Calculated properties

1. ScAl(BO3)2 (R-3): DFT (r2SCAN) total magnetic moment per atom 0.0 μB per atom
2. NaMnF3 (Pnma): r2SCAN+U K0 67 GPa